Calculated properties

cubic diamond (C), As-vacancy complex, charge 0, spin 1/2, about C2h symmetry, nucleus: C with 3 C at 1.51 to 1.55 Å and 1 As at 1.99 Å, 2.74 Å from the atom with the most spin, mean of 2 alike
functional: PBEsol on HSE06 geometries
carbon-13 contact hyperfine coupling: -7.73 MHz
b(¹³C) (where A∥ = a + 2b): -1.00 MHz
net spin within the atom's Voronoi cell: -0.006 electrons

wurtzite AlN (P6_3mc), vanadium in an interstitial position, ground-state configuration along the migration path
functional: DFT (PBEsol)
remark: depends on the cell's size; a rival form or path lies close; not checked against measurements
defect relaxation volume in charge state +2 at EF = E_VBM: 10.2 Å3
relaxation volume of the defect with charge +2, electron chemical potential at the CBM: 23.4 Å3

methyl-terminated OSG (SiCOH) with Me/Si = 1.0 (Si22C22O33H66 cell), reaction Si-CH3 + HCl → Si-Cl + CH4 of one molecule with one Si-CH3 bond, initial state with the molecule next to the bond, one site chosen for a low-lying TS, bond length 1.84 Å, attacked Si neighbors: 3 O + 1 C, leaving C neighbors: 3 H + 1 Si, angles to the bond: 111°, 111°, 112°
functional: r2SCAN+rVV10
remark: the glass is a bond-switching model
Bader charge on the attacked Si atom: 3.14 e
AIM charge on the departing carbon atom: -0.77 e
AIM charge on the chlorine atom from the reactant molecule: -0.42 e
Bader charge on the transferred H atom: 0.39 e

monoclinic HfO2 (P2_1/c), Be substituting for Hf, Be relaxed into a vacancy–Be_i-like complex with q = -2, phonon–electron scattering omitted, directional avg.
functional: HSE06 (partly with r2SCAN force constants) + T-matrix and Boltzmann transport
remark: the same calculation in r2SCAN missed its lab check on dopants that give free carriers; the defect's scattering is probably a little low; the host's anharmonic force constants fit less well than usual
lattice contribution to the thermal conductivity at 300 K with 1 × 10¹⁷ defects per cm³: 13.1 W m-1 K-1
300 K lattice thermal conductivity at a defect density of 1E18 cm-3: 13.0 W m-1 K-1
lattice thermal conductivity κl (300 K, 1e19 defects/cm³): 12.6 W m-1 K-1
lattice thermal conductivity κL (300 K, 1e20 defects/cm³): 9.91 W m-1 K-1
lattice thermal conductivity at 300 K for a defect concentration of 1 × 10²¹ cm⁻³: 4.74 W m-1 K-1

clean copper (111) surface, reaction [CH3O3S]* + HfCp(NMe2)3 → NMe2* + [CH3O3S]Hf(C5H5)(NMe2)2 (HfCp(NMe2)3 = (cyclopentadienyl)tris(dimethylamido)hafnium) at a full inhibitor layer of methanesulfonic acid (bound by MeSO3H → CH3SO3* + ½ H2; 5.4 per nm²), 1.48 nm² supercell
functional: optB88-vdW//r2SCAN+rVV10
remark: not checked against measurements; a surface atom is drawn up, over an unknown barrier; an inhibitor lifts off the surface, over an unknown barrier; from a constrained structure, not a true saddle; the reference layer relaxed to a lower form
apparent activation energy relative to the separated reactants: 0.86 eV
activation energy from the adsorbed state: 1.80 eV

cleavage of the Ge–Si bond by HF in water for the Ge(SiH3)2(OH)-SiH3 cluster model of SiGe, direct mechanism with no adduct intermediate, 3 additional explicit waters, etchant concentration 1 mol/L
functional: PBE0-D3(BJ)/SMD//B3LYP-D4
remark: this method missed its lab check; ωB97M-V's barriers for Ge and SiGe are far above those from measured etch rates
ΔG‡(25 °C, largest rise from reactants or any earlier minimum): 156.0 kJ mol⁻¹
common logarithm of the transition-state theory (TST) rate per bond per second in 1 molar etchant at 25 °C: -14.5

CsCl-type NiAl (-2 2 7)/(-5 5 3) asymmetric tilt GB (θ = 45.0° about [110])
functional: r2SCAN meta-GGA
remark: not checked against measurements
grain boundary formation energy: 1.16 J/m²

dissociation of adsorbed SiH2Cl2 into adsorbed SiHCl2 and adsorbed H on the Si-terminated (021) surface of C49-TiSi2 (indexed with a < c < b)
functional: rev-vdW-DF2
remark: not checked against measurements
ΔE_rxn (species adsorbed separately): -1.03 eV

the reaction AlF2* → AlF* + F* on Mo(111)
functional: harmonic transition-state theory on rev-vdW-DF2
remark: this method missed its lab check on barriers
log10 of the rate constant of the forward reaction in s⁻¹ at 200 °C: 6.3
log10 of the rate constant of the forward reaction in s⁻¹ at 300 °C: 7.6
log10 of the rate constant of the forward reaction in s⁻¹ at 400 °C: 8.5
common logarithm of the rate constant of the back reaction in s⁻¹ per site, at 300 °C and unit coverages: 10.4

ZnO in the flat-layer P6_3/mmc-type hexagonal structure (planarity imposed), with Na on 16.7% and Al on 16.7% of cation sites, cell and ions relaxed to zero stress, single Zn32Na8Al8O48 SQS cell
functional: HSE06 on r2SCAN+rVV10 geometries
remark: not checked against measurements
total energy difference with respect to the wurtzite phase: 89.9 meV per formula unit

3C-SiC (F-43m), Fe substituting for C, neutral, off-site Fe, vacancy–interstitial-like, defect concentration 1×10²⁰ cm⁻³
functional: r2SCAN + T-matrix and Boltzmann transport
remark: this method missed its lab check; may not be converged in the phonon mesh
lattice thermal conductivity at 300 K with defect scattering from the mass difference only: 276 W m-1 K-1
lattice thermal conductivity at 300 K with defect scattering from force-constant changes only: 219 W m-1 K-1

clean (100)-oriented TiN surface, Cl atom (bonded to Ta) of intact adsorbed TaCl5, adsorbate coverage of 0.86 per nm²
functional: r2SCAN on r2SCAN+rVV10 geometries
ground-state Bader charge of Cl: -0.61 e

beta-Ga2O3 (C2/m), Te substituting for O, O site with Ga coordination number 3 and average bond distance 1.91 Å, supercell moment 0 μB for charge +4, 1 μB for charge +3
functional: DD-r2SCAN
remark: the same atoms are lower as another defect; a lower electronic state was found; one charge is never the lowest (negative U); an unsure charge correction; such values missed their lab check
vertical photoionisation energy for electron release from charge state +3: 5.07 eV

NiSi2 (Fm-3m), Pd substituting for Ni
functional: DFT (PBEsol)
remark: not checked against measurements
ΔEf at a hydrostatic volume change ΔV/V0 = -1.5%: 130 meV
ΔEf at a hydrostatic volume change ΔV/V0 = +1.5%: -124 meV
formation energy relative to the unstrained crystal at -2% biaxial strain in the (001) plane: 88 meV
formation energy relative to the unstrained crystal at +2% biaxial strain in the (001) plane: -108 meV
ΔEf at -1% strain under uniaxial stress along [100]: 13 meV
ΔEf at +1% strain under uniaxial stress along [100]: -15 meV

decomposition of surface-bound CH3C(CH2)CH3 to surface-bound CH3CCH3 and CH2 on silicon-terminated tetragonal WSi2(112)
functional: harmonic transition-state theory on optB88-vdW//rev-vdW-DF2
remark: the same calculation in rev-vdW-DF2 missed its lab check on barriers; the surface itself rearranges
common logarithm of the rate constant of the back reaction in s⁻¹ per site, at 300 °C and unit coverages: 2.8

non-crystalline In–Ga–Zn oxide with [In]:[Ga]:[Zn] = 1:2:1, O atom (bonded to 3 In and 1 Zn; 2.91 Å from the defect) at an O vacancy holding one H (charge +1; as H on metal; the missing O was bonded to 1 In, 2 Ga and 1 Zn; nearest metals Ga at 1.8 Å, In at 2.0 Å, Ga at 2.5 Å, Zn at 2.6 Å and Ga at 3.7 Å)
functional: LAK on r2SCAN geometries
remark: such values missed their lab check; a learned potential made the glass
¹⁷O quadrupolar coupling constant C_Q: -2.53 MHz

amorphous HfO2 MIM capacitor with Ru(0001) electrodes, model's 30 O atoms bonded to four Hf in the amorphous HfO2 in a stack
functional: PBEsol on r2SCAN geometries
remark: atoms' shifts narrowly missed their lab check; one small model of the interface; the stack has a lower, rebuilt form; the shift's zero is unsure by a few tenths of an eV
avg. initial-state O 1s BE shift vs. the mean BE in a-HfO2, 3–5.5 Å from the metal: 0.19 eV
lowest O 1s binding energy shift without final-state screening, with zero at the mean line in amorphous HfO2 at a distance of 3 to 5.5 Å from the metal: -0.53 eV
highest initial-state O 1s chemical shift referenced to the mean peak position in amorphous HfO2 between 3 and 5.5 Å from the metal: 0.56 eV

non-crystalline In–Ga–Zn oxide with [In]:[Ga]:[Zn] = 3:1:2, O atom (neighbours Zn at 2.00 Å (which has 4 O), Zn at 2.00 Å (4 O), Ga at 2.09 Å (5 O), In at 2.16 Å (6 O)), undefected host, quenched structure no. 1, broadening width 1 eV, energies corrected to reproduce the experimental peak in ZnO
functional: LAK with a full core hole on r2SCAN geometries
remark: such values missed their lab check; a learned potential made the glass
E_onset (O K-edge, σ = 0.25 Mb): 531.42 eV
O K-edge absorption centroid position in the 528–548 eV window: 538.59 eV
O K-edge NEXAFS peak position (1st of 4): 533.8 eV
O K-edge absorption peak energy (2nd of 4 peaks): 536.7 eV
oxygen K-edge NEXAFS peak position (3rd peak out of 4): 539.5 eV
E_peak (O K-edge XAS, peak 4 of 4): 541.8 eV

EI fragmentation pathway CoBr + e⁻ → Co⁺ + Br + 2e⁻ (gas phase)
functional: r2SCAN-D4//ωB97X-D3(BJ)
remark: not checked against measurements; the double hybrid and the other functionals disagree; includes a large, rough spin-orbit shift
Eth (thermochemical, 0 K): 11.44 eV

rutile-type TiO2 with 2 substitutional La on the Ti sublattice and 1 vacancy on the O sublattice per 8-formula-unit cell, fully strained single-domain (101) epilayer on MoO2, lowest-energy configuration sampled, SG P1, axes as in ideal rutile, at 0 K and constant strain
functional: DFT (PBEsol)
remark: the same calculation in r2SCAN+rVV10 missed its lab check; the rutile cell is probably only metastable; the rutile cell is partly reconstructed; for one orientation of the dopants; undoped rutile TiO2 comes out much too soft
minimum principal static relative permittivity: 16.1
median eigenvalue of the static permittivity tensor εs: 24.0
maximum static dielectric eigenvalue ε_max: 32.6

an isolated pair of neutral Ag and W atoms, lowest electronic state found, spin-unrestricted
functional: scalar-relativistic ωB97M-V
remark: unlike r2SCAN's
Nα − Nβ at R = 0.4 Å: 3

the gas-phase dissociation Zn(OH)(Me-amd)⁺ → Zn(Me-amd)⁺ + OH, Me-amd: N,N'-dimethylacetamidinato
functional: ωB97M-V//ωB97X-D3(BJ)
remark: not checked against measurements
D(0 K): 3.16 eV

ring opening of cyclic C6* to a C6* chain on the Ru(10-15) surface, chain-C6: a chain of bare carbon atoms, ring-C6: a ring of bare carbon atoms
functional: RPBE//rev-vdW-DF2
remark: not checked against measurements
ΔE_rxn (species adsorbed separately): -1.48 eV

a-InGaZnO4 with an OH site density of 6.9 sites/nm², bis(ethylcyclopentadienyl)ruthenium adsorbed on a full inhibitor layer of (dimethylamino)trimethylsilane (bound by SiMe3(NMe2) + H* → SiC3H9* + C2H7N; 3.4 per nm²), less one molecule per cell,, 1.16 nm² supercell
functional: r2SCAN+rVV10
remark: not checked against measurements; one patch of a glass that a learned potential made; the slab has a lower form
adsorption energy for molecular (undissociated) adsorption, negative if favourable: -0.73 eV

MoOI4 adsorbed on Si-terminated tetragonal MoSi2(112)
functional: rev-vdW-DF2
remark: the surface itself rearranges; some starts fell apart, so it may be short-lived
closest Mo(ads)–Si(surf) contact: 2.52 angstrom
shortest bond from adsorbate Mo to surface Mo: 3.34 angstrom
closest I(ads)–Si(surf) contact: 2.57 angstrom
closest O(ads)–Si(surf) contact: 1.68 angstrom
largest Mo-I bond length inside the adsorbate: 3.11 angstrom
Mo–O bond length in the adsorbate: 1.91 angstrom

exit-channel complex of the gas-phase AlCl3 + AlI3 → AlCl2I + AlClI2 ligand exchange, S = 0
functional: ωB97X-D3(BJ)
Al–Cl separation for the bond created by the reaction: 2.27 angstrom
Al-Cl MBO (bond formed on reaction): 0.69

amorphous SiO2 with 4.1 OH per nm², reaction [C2H3O2]* + Zr(NMe2)4 → NMe2* + [C2H3O2]Zr(NMe2)3 (Zr(NMe2)4 = tetrakis(dimethylamido)zirconium) at a full inhibitor layer of acetic acid (bound by AcOH + OH* → C2H3O2* + H2O; 3.4 per nm²), less one molecule per cell,, 1.45 nm² cell
functional: r2SCAN+rVV10
remark: not checked against measurements; an unconfirmed saddle; one patch of a glass that a learned potential made; the slab has a lower form
apparent activation energy relative to the separated reactants: -0.73 eV
activation energy from the adsorbed state: 0.28 eV

Li + Sr system (two neutral atoms in free space), lowest-energy state found, with respect to the isolated atoms
functional: scalar-relativistic PBE0
remark: not checked against measurements
pair potential V(r) at r = 0.35 Å: 733.4 eV
pair potential V(r) at r = 0.4 Å: 537.4 eV
pair potential V(r) at r = 0.45 Å: 397.7 eV
pair potential V(r) at r = 0.5 Å: 298.4 eV
pair potential V(r) at r = 0.6 Å: 176.9 eV
pair potential V(r) at r = 0.7 Å: 112.6 eV

surface reaction SiH2N(C(CH3)(NCH3))(CH3)(ads) → SiHN(C(CH3)(NCH3))(CH3)(ads) + H(ads) on δ-Ni2Si(100) (Ni termination, b < a < c setting)
functional: harmonic transition-state theory on optB88-vdW//rev-vdW-DF2
remark: the same calculation in rev-vdW-DF2 missed its lab check on barriers
log10 of the rate constant of the forward reaction in s⁻¹ at 200 °C: 9.8
log10 of the rate constant of the forward reaction in s⁻¹ at 300 °C: 10.4
log10 of the rate constant of the forward reaction in s⁻¹ at 400 °C: 10.9
common logarithm of the rate constant of the back reaction in s⁻¹ per site, at 300 °C and unit coverages: 10.6

LiBaGe2 (Pnma), at the r2SCAN equilibrium geometry, lattice constants ordered b < a < c
functional: r2SCAN + Boltzmann transport with a constant mean free path
remark: this method missed its lab check; the mean Hall coefficient's sign depends on the scattering that is assumed; so anisotropic that a polycrystal's value can lie far from the mean
ordinary Hall coefficient R0 at 295 K in a weak field parallel to a (negative for electron-like carriers): -5.26 ×10⁻¹⁰ m³/C
low-field ordinary Hall constant at 295 K for a field applied along the b direction (positive if hole-like): -8.81 ×10⁻¹⁰ m³/C
low-field ordinary RH (295 K, H ∥ c): -0.242 ×10⁻¹⁰ m³/C
directionally averaged low-field Hall coefficient R0 at T = 295 K: -4.77 ×10⁻¹⁰ m³/C

amorphous In-Ga-Zn oxide (In:Ga:Zn = 1:1:4), Zn atom (bonded to 4 O; 2.51 Å from the defect) at interstitial H (charge -1; as H on metal; nearest metals Zn at 1.7 Å, In at 1.9 Å, Zn at 2.5 Å, In at 2.9 Å and Zn at 3.2 Å)
functional: LAK on r2SCAN geometries
remark: such values missed their lab check; a learned potential made the glass; usually not the lowest form at this charge
⁶⁷Zn quadrupole coupling C_Q (eQV_zz/h): -17.5 MHz

O vacancy with 2 of its neighboring O swapped for 2 N, near the a-Al2O3/a-InGaZn4O7 interface, distance from interface 1 into the amorphous Al2O3: 0.1 Å
functional: HSE06 hybrid DFT
remark: one site in one model; the defect moves or rebonds away from this site; includes a wider rearrangement of the stack; this method missed its lab check
(+4/+3) charge transition level above the a-InGaZn4O7 VBM: 1.41 eV
(+3/0) charge transition level above the a-InGaZn4O7 VBM: 1.93 eV